Calculated properties

AlB$_2$N$_3$ (space group Amm2) by rVV10 → mean distance from Al to its 3 nearest neighbours 1.797 Å